Calculations on Ru3B4 (P63/mmc) with r2SCAN meta-GGA yield an electrical resistivity of a square nanowire 8 nm wide at room temperature (r2SCAN) of 11.3 μΩ-cm.